With r2SCAN meta-GGA, we obtain for Zn6Au5Ru [Cmmm, orthorhombic] a real part of the dielectric function at 633 nm of -8.5 and an optical dielectric constant (imaginary part, 633 nm) of 15. Calculations on SnCo2U2 [P4/mbm, tetragonal] with r2SCAN meta-GGA yield an orbital-resolved DOS at EF for U 6d (eV⁻¹ per U atom) of 0.47, an orbital-resolved DOS at EF for U 5f (eV⁻¹ per U atom) of 1.33, an orbital-resolved DOS at EF for Co 3d (eV⁻¹ per Co atom) of 0.45, an orbital-resolved DOS at EF for Sn 5s (eV⁻¹ per Sn atom) of 0.017 and an orbital-resolved DOS at EF for Sn 5p (eV⁻¹ per Sn atom) of 0.22. Calculations on VOF3 [P21/c] with r2SCAN + SOC yield a valence-band spin splitting of 0.00 meV, a valence-band spin-splitting coefficient α of 0.00 eV Å, a CB spin splitting of 0.00 meV and a CB spin-splitting coefficient α of 0.00 eV Å. Calculations on Ba3Rh(BO3)3 [R-3] with HSE06 hybrid DFT yield a calculated band gap of 3.81 eV. With r2SCAN meta-GGA, we obtain for Pt9Ta2Sc [P4/mmm, tetragonal] an average QTAIM charge of Sc of 1.73 e, an average QTAIM charge of Ta of 1.83 e and an average QTAIM charge of Pt of -0.60 e. With r2SCAN+U, we obtain for NpNiAc2O8 [P-1, triclinic] an effective mass of electrons of 24.00 m_0. Calculations on C17H15NO5 [P-1] with r2SCAN+rVV10 yield an average QTAIM charge of C of 0.18 e, an average QTAIM charge of H of 0.08 e, an average QTAIM charge of O of -0.91 e and an average QTAIM charge of N of 0.36 e. Calculations on PtCa2Ge2 [P4/mbm, tetragonal] with r2SCAN meta-GGA yield a mean atomic volume of 20.8 A^3/atom.